Simulation summary

Compound & Space group & Case & Method & Mean distance to the closest neighbouring atom [Å] & Geometric slab thickness excluding atomic radii [Å] & Shortest interatomic contact [Å] \\
\hline
ordered MgS₀.₈Te₀.₂ & #119 & (100) slab, 6.2 Å thick film & DFT-PBEsol & 2.432 & 4.944 & 2.379 \\